r2SCAN run on Y4As2Se3 (space group #12), neutral Se vacancy, Se-rich limit finished: formation enthalpy = 3.60 eV
r²SCAN+rVV10 run on cubic As4O6 finished: calculated E_gap = 4.52 eV [observed: band gap 4.0 eV (senarmontite type)]
r2SCAN run on Lu6Nb2C7 (space group #225) finished: net spin moment = 0.06 μB per atom
r²SCAN+rVV10, against HSE06's band edges run on MgAl4As4Te (space group #29), substitutional Si on the As site finished: E_A − E_V for Si = 0.50 eV, deepest defect level measured from the nearest band edge = 0.50 eV
HSE06 run on Sr2Al2S5 (space group #15) finished: calculated E_gap = 4.42 eV
r2SCAN run on Ti5Al7 (space group #12), (1 1 2) facet finished: surface energy = 1.79 J/m2
PBEsol run on Cd2ZnBeTe4 (space group I-4), interstitial H (remark: may include the filling of a band) finished: binding energy of a single interstitial H atom = -1.67 eV
r2SCAN run on Nb2WO8 (space group #59) finished: ΔE_f = -2.67 eV per atom
HSEsol run on Cd16Zn16OTe31 (space group #35) finished: ΔE_f = -0.56 eV per atom
r2SCAN run on Zr4As5 (space group #164) finished: density = 6.27 g cm⁻³, energy above the lowest-energy combination of other phases = 104 meV atom⁻¹, atomization energy per atom = 5.23 eV per atom, DOS(E_F) = 0.34 per eV per atom
r2SCAN run on Sr13Nd3Al8Ta8O48 (space group I-4) finished: density = 7.04 g cm⁻³, energy above the lowest-energy combination of other phases = 57 meV atom⁻¹, DOS(E_F) = 0.22 per eV per atom
r2SCAN run on CsBeSiH5 (space group #12) finished: ΔE_f = -0.20 eV per atom